DFT results

r2SCAN+D3(BJ) gives an isolated sheet of TaSn3SSe7 (Pm) (2 monolayers) a density of electronic states g(E) within roughly 0.2 eV on either side of the Fermi level of 0.147 states/eV per atom. optB88-vdW gives Hf2TiMoN2(010) (Amm2) (film 7.5 angstroms in thickness) a density of electronic states g(E) within roughly 0.2 eV on either side of the Fermi level of 0.716 states/eV per atom. HSEsol predicts that Sc2TaNbGe2(001) (P-4m2) (film 14.7 angstroms in thickness) has a density of electronic states g(E) within roughly 0.2 eV on either side of the Fermi level of 0.723 states/eV per atom. HLE17 predicts that a film, in (001) orientation, of ScIrAl2 (~14 Å thick, indexed on the ordered crystal's axes, outermost Al replaced by Si) has a density of electronic states g(E) within roughly 0.2 eV on either side of the Fermi level of 0.555 states/eV per atom. DFT-PBEsol predicts that the (10-10) surface of Sc3PtGa5 (P-62m) (17.2 Å film) has a density of electronic states g(E) within roughly 0.2 eV on either side of the Fermi level of 0.445 states/eV per atom. DFT (LDA) gives Sc6MnAs2 (P-62m) a density of electronic states g(E) within roughly 0.2 eV on either side of the Fermi level of 0.741 states/eV per atom. r2SCAN+rVV10 predicts that Ag2V3S6Te(10-10) (P-62m) (film 14.1 angstroms in thickness) has a density of electronic states g(E) within roughly 0.2 eV on either side of the Fermi level of 0.288 states/eV per atom. DFT-r2SCAN gives Zr4CuAs(101) (P4/mcc) (film 4.1 angstroms in thickness) a density of electronic states g(E) within roughly 0.2 eV on either side of the Fermi level of 1.046 states/eV per atom. r2SCAN+rVV10 gives BaAu5(10-10) (P6/mmm) (film 12.0 angstroms in thickness) (remark: doubtful) a density of electronic states g(E) within roughly 0.2 eV on either side of the Fermi level of 0.372 states/eV per atom. DFT-HSE06 gives V3C2(010) (Cmcm) (film 13.9 angstroms in thickness) a density of electronic states g(E) within roughly 0.2 eV on either side of the Fermi level of 0.373 states/eV per atom. DFT-HSE06 predicts that CuInSn(110) (F-43m) (film 17.8 angstroms in thickness) (remark: doubtful) has a density of electronic states g(E) within roughly 0.2 eV on either side of the Fermi level of 0.269 states/eV per atom. SG4 predicts that NiSn6Bi(110) (C2/m) (film 3.4 angstroms in thickness) has a density of electronic states g(E) within roughly 0.2 eV on either side of the Fermi level of 0.606 states/eV per atom. DFT-HSE06 gives ZrIn2Al(100) (I4/mmm) (film 10.3 angstroms in thickness) (remark: doubtful) a density of electronic states g(E) within roughly 0.2 eV on either side of the Fermi level of 0.459 states/eV per atom. DFT-r2SCAN gives a film, in (100) orientation, of ScGeO (~7 Å thick, indexed on the ordered crystal's axes, outermost Sc replaced by Bi) a density of electronic states g(E) within roughly 0.2 eV on either side of the Fermi level of 0.207 states/eV per atom. DFT-PBEsol predicts that Ca3La4(101) (I4/mmm) (film 11.1 angstroms in thickness) has a density of electronic states g(E) within roughly 0.2 eV on either side of the Fermi level of 1.505 states/eV per atom. DFT (LDA) gives a sheet of HfTa2TiSe8 (Cm) (1 layer) a density of electronic states g(E) within roughly 0.2 eV on either side of the Fermi level of 0.497 states/eV per atom. DFT (LDA) gives the (110) surface of IrCuO4 (I41md) (8.8 Å film) a density of electronic states g(E) within roughly 0.2 eV on either side of the Fermi level of 0.628 states/eV per atom. r2SCAN+D3(BJ)-ATM predicts that Zr3As2(100) (Pnma) (film 10.5 angstroms in thickness) has a density of electronic states g(E) within roughly 0.2 eV on either side of the Fermi level of 0.806 states/eV per atom. DFT-HSE06 gives YScSb (P4/nmm) a density of electronic states g(E) within roughly 0.2 eV on either side of the Fermi level of 0.652 states/eV per atom. vdW-DF-C09 gives the (100) surface of V3Ru5 (Pbam) (5.2 Å film) a density of electronic states g(E) within roughly 0.2 eV on either side of the Fermi level of 0.976 states/eV per atom. DFT-r2SCAN predicts that MgLa2NbO6 (R-3) has a density of electronic states g(E) within roughly 0.2 eV on either side of the Fermi level of 0.446 states/eV per atom. DFT-r2SCAN predicts that rock-salt ruthenium monohydride(110) (film 8.4 angstroms in thickness) has a density of electronic states g(E) within roughly 0.2 eV on either side of the Fermi level of 0.592 states/eV per atom. vdW-DF3-opt2 predicts that Sc4GaC2Sb(11-20) (P-6m2) (film 6.6 angstroms in thickness) has a density of electronic states g(E) within roughly 0.2 eV on either side of the Fermi level of 0.307 states/eV per atom. DFT-r2SCAN gives the (010) surface of PdAu4Al (Amm2) (6.0 Å film) (remark: doubtful) a density of electronic states g(E) within roughly 0.2 eV on either side of the Fermi level of 0.256 states/eV per atom.